We ran rev-vdW-DF2 on a neutral Nb-on-As antisite in TiNbCAs (space group P-3m1) (32-atom cell, from the pure elements) (remark: doubtful: it includes the strain energy of another functional's geometry) and found that its defect formation energy is 3.91 eV. When a neutral Fe-on-Al antisite defect in Fe<sub>4</sub>CoAl<sub>2</sub> (space group R-3m) (pure-element reservoirs, 28-atom supercell) is calculated with hybrid DFT (HSE06) (remark: doubtful: it includes the strain energy of another functional's geometry), the defect formation energy is -0.24 eV. We ran r2SCAN+D3(BJ) on a neutral H-site vacancy (site 3 of 4) in AgCN<sub>4</sub>H<sub>4</sub> (space group P-1) (pure-element reservoirs, 40-atom supercell) and found that its defect formation energy is 1.89 eV. When a neutral Zn-on-Cu antisite defect (site 3 of 3) in ZrCu<sub>9</sub>Zn<sub>2</sub> (space group C2/m) (pure-element reservoirs, 36-atom supercell) is calculated with DFT (r2SCAN), the defect formation energy is -0.30 eV. We ran DFT-PBEsol on a neutral C-site vacancy (site 2 of 2) in Hf<sub>8</sub>C<sub>3</sub>N<sub>2</sub> (space group C2/m) (pure-element reservoirs, 26-atom supercell) and found that its defect formation energy is 3.28 eV. When a neutral Ni-site vacancy (4-fold site) in La<sub>2</sub>Ni<sub>3</sub>Zn<sub>5</sub> (space group P-4m2) (pure-element reservoirs, 30-atom supercell) is calculated with DFT (LDA) (remark: doubtful: it includes the strain energy of another functional's geometry), the defect formation energy is 1.04 eV. When a neutral Ga-on-Pd antisite defect in PdGa<sub>4</sub>Al (space group I4/mcm) (pure-element reservoirs, 24-atom supercell) is calculated with DFT-PBEsol (remark: doubtful), the defect formation energy is 2.52 eV. When a neutral Ni-site vacancy in Pd<sub>3</sub>NiS<sub>4</sub> (space group P4<sub>2</sub>/m) (pure-element reservoirs, 32-atom supercell) is calculated with DFT-PBEsol, the defect formation energy is 2.32 eV. When a neutral Fe vacancy in CaFeOSe (space group Pnma) (32-atom cell, from the pure elements) is calculated with DFT-PBEsol, the defect formation energy is 0.26 eV. When a neutral Mg-on-In antisite in Mg5In (space group Cmmm) (36-atom cell, In-rich) is calculated with SCAN (remark: doubtful: it includes the strain energy of another functional's geometry), the defect formation energy is 0.85 eV. We ran LAK on a neutral Al-on-Ag antisite defect in Ti<sub>2</sub>AgAl<sub>3</sub> (space group P3m1) (pure-element reservoirs, 24-atom supercell) (remark: doubtful: it includes the strain energy of another functional's geometry) and found that its defect formation energy is 0.14 eV. We ran DFT-PBEsol on a neutral N-site vacancy (site 3 of 7) in InGa<sub>7</sub>N<sub>7</sub>As (space group Pm) (pure-element reservoirs, 32-atom supercell) and found that its defect formation energy is 1.53 eV. When a neutral Ru-site vacancy in RuRh<sub>2</sub> (space group P-3m1) (27-site supercell, μ_Ru at the Ru-rich limit) is calculated with hybrid DFT (HSE06) (remark: doubtful: it includes the strain energy of another functional's geometry), the defect formation energy is 2.18 eV. When a neutral Ag-site vacancy in KAg<sub>3</sub>CdC<sub>6</sub>N<sub>6</sub> (space group P312) (pure-element reservoirs, 34-atom supercell) is calculated with SevenNet-l3i5 (machine-learned potential), the defect formation energy is 0.67 eV. When a neutral Te vacancy (site 6 of 6) in Cd2HgZn3Te6 (space group Pm) (24-atom cell, from the pure elements) is calculated with hybrid DFT (HSE06) (remark: doubtful: it includes the strain energy of another functional's geometry), the defect formation energy is 2.08 eV. We ran OFR2 on a neutral O interstitial in Sc<sub>5</sub>Pd<sub>4</sub>Si<sub>6</sub> (space group C2/m) (pure-element reservoirs, 30-atom supercell) (remark: doubtful: it includes the strain energy of another functional's geometry) and found that its defect formation energy is -3.01 eV. We ran PET-OMat-S (machine-learned potential) on a neutral tellurium vacancy (V_Te) (site 1 of 2) in Pb₃SSeTe (space group P3m1) (36-atom simulation cell, with respect to the elemental phases) and found that its defect formation energy is 1.78 eV. When a neutral S-site vacancy (site 2 of 2) in Zn<sub>7</sub>S<sub>2</sub>Te<sub>5</sub> (space group R3m) (pure-element reservoirs, 42-atom supercell) is calculated with DFT (r2SCAN), the defect formation energy is 3.72 eV. When a neutral Pt vacancy (site 3 of 5) in MoCrPt14 (space group P4/mmm) (32-atom cell, from the pure elements) is calculated with MACE-MPA-0 (machine-learned potential), the defect formation energy is 1.39 eV. We ran MACE-MPA-0 (machine-learned potential) on a neutral Al-on-Sb antisite defect (site 1 of 3) in ordered In<sub>0.4</sub>Al<sub>0.6</sub>Sb (space group I-4m2) (pure-element reservoirs, 30-atom supercell) and found that its defect formation energy is 1.68 eV. We ran PET-MAD-S 1.6 (machine-learned potential) on a neutral Ti-on-Ir antisite defect in ZrTiMoIr (space group F-43m) (pure-element reservoirs, 32-atom supercell) and found that its defect formation energy is 2.06 eV. When the neutral Pd self-interstitial in Ba<sub>6</sub>RhPd<sub>2</sub>Au (space group R3) (pure-element reservoirs, 30-atom supercell) is calculated with DFT (r2SCAN), the defect formation energy is -0.81 eV. When a neutral In-site vacancy in Sc<sub>6</sub>In<sub>2</sub>N (space group Fm-3m) (pure-element reservoirs, 36-atom supercell) is calculated with DFT-PBEsol, the defect formation energy is 3.83 eV. When a neutral Pd-on-S antisite defect (site 2 of 3) in PdNb<sub>2</sub>S<sub>6</sub> (space group C2/m) (pure-element reservoirs, 27-atom supercell) is calculated with r2SCAN+rVV10, the defect formation energy is 1.86 eV. When a neutral Ti-on-Mo antisite defect in TiMoN<sub>2</sub> (space group P6<sub>3</sub>/mmc) (pure-element reservoirs, 32-atom supercell) is calculated with DFT (r2SCAN), the defect formation energy is -2.65 eV. When a neutral Ti-on-Ir antisite defect in TiIrO<sub>4</sub> (space group Pmn2<sub>1</sub>) (pure-element reservoirs, 48-atom supercell) is calculated with r2SCAN+SOC, the defect formation energy is -7.00 eV. We ran r2SCAN+SOC on a neutral Te-site vacancy (site 6 of 6) in ordered Hg<sub>0.5</sub>Zn<sub>0.5</sub>Te (space group P1) (pure-element reservoirs, 24-atom supercell) (remark: doubtful: it includes the strain energy of another functional's geometry) and found that its defect formation energy is 1.42 eV. We ran DFT (r2SCAN) on a neutral O interstitial in MgMo2Si2 (space group P4/mbm) (30-atom cell, from the pure elements) and found that its defect formation energy is -1.10 eV. When the neutral point defect V(Te) in Hg₄SSeTe₂ (space group #121) (32-atom simulation cell, with respect to the elemental phases) is calculated with PET-OMAD-S (machine-learned potential), the defect formation energy is 2.18 eV. We ran DFT-PBEsol on a neutral Cu interstitial in K2ZnTe2 (space group C2/c) (30-atom cell, from the pure elements) and found that its defect formation energy is 2.02 eV. We ran SevenNet-0 (machine-learned potential) on a neutral La-site vacancy in Ba<sub>3</sub>MgLa<sub>3</sub>Se<sub>8</sub> (space group R-3m) (pure-element reservoirs, 30-atom supercell) and found that its defect formation energy is 5.05 eV. We ran vdW-DF3-opt2 on a neutral Al-site vacancy (next to 2 As and 2 Sb) in In<sub>4</sub>Al<sub>4</sub>As<sub>3</sub>Sb<sub>5</sub> (space group Fmm2) (pure-element reservoirs, 32-atom supercell) (remark: doubtful: it includes the strain energy of another functional's geometry) and found that its defect formation energy is 2.61 eV.